Fe3Co2Pd in Cmmm by revPBE → mean density of states in a window of roughly ±0.2 eV centred on E_F 0.940 states/eV per atom, DOS spin polarization near E_F -71.85 %, max. atomic spin moment m_s 2.951 Bohr magnetons
GeC in R-3m, under 3 GPa by PBE+D3(BJ) → atomic volume 14.3 Å3/atom
HfTa4C5 in R-3m, +1% biaxial strain parallel to (0001) by r²SCAN → mean density of states in a window of roughly ±0.2 eV centred on E_F 0.255 states/eV per atom
MgZnSe2 in P3m1, -1% uniaxial strain along [1-100] by GGA-PBE → atomic volume 25.2 Å3/atom
VZr in Pm-3m, +2.4% uniaxial strain along [001] by GGA-PBE → mean density of states in a window of roughly ±0.4 eV centred on E_F 1.127 states/eV per atom, max. atomic spin moment m_s 2.666 Bohr magnetons
NaSb in P2_1/c, -0.8% biaxial strain parallel to (100) by r2SCAN+rVV10 → electron band mass 0.29 m0
CoNi2TeO6 in R3 by PET-OMat-S (machine-learned potential) → single-crystal elastic constant C44 61.92 GPa
AgNbP2 in R-3m by GGA-PBEsol → mean density of states in a window of roughly ±0.2 eV centred on E_F 0.372 states/eV per atom, average electron speed at the Fermi level 3.529 10⁵ m/s
SiGe9 in Imm2 by SevenNet-l3i5 (machine-learned potential) → θ_D^el 287.3 K
BaPbZr2O6 in P4/mmm, -4.5% uniaxial strain along [110] by GGA-PBEsol (remark: doubtful) → harmonic mean of the directional hole effective masses 1.429 m0
Mg5Co9P7 in P-6 by GGA-PBEsol → formation enthalpy -0.66 eV/atom
PbBr2 in P4_2/mnm by RPBE → calculated direct gap E_g,dir 2.790 eV [measured: PbBr2 (Pnma): band gap 4.23 eV (from exciton spectrum)]